Calculated properties

We ran DFT (r2SCAN) on HP-clinoenstatite MgSiO₃ and found that its magnetization M is 0.00 μ_B/atom. When the NiCu₂ZnSb₂(101̄1) surface (R3m, rhombohedral) (treated as non-magnetic) is calculated with DFT (r2SCAN), the surface energy γ is 0.90 J/m^2. We ran DFT (r2SCAN) on Cs₃NiS₃ (C2/m, monoclinic) and found that its density ρ is 3.83 g/cm³ and its cohesive energy per atom is 3.25 eV per atom. When Ba₂CoRuO₆ (R3m, rhombohedral) is calculated with DFT (r2SCAN), the average volume per atom is 13.4 Å³/atom. When CuCr2Se2SCl (P3m1) is calculated with DFT (r2SCAN), the average volume per atom is 19.7 Å³/atom. When BaSrTi₂N₄ (P4mm, tetragonal) is calculated with DFT (r2SCAN), the density ρ is 5.12 g/cm³, the energy relative to competing phases is 14 meV per atom and the cohesive energy per atom is 5.60 eV per atom. We ran HSEsol on AgBe₂BS₄ (I4̄2m, tetragonal) and found that its magnetization M is 0.00 μ_B/atom. When NaAgBi₂S₄ (Cmc2₁, orthorhombic) is calculated with hybrid DFT (HSE06), the theoretical VBM–CBM gap is 1.76 eV.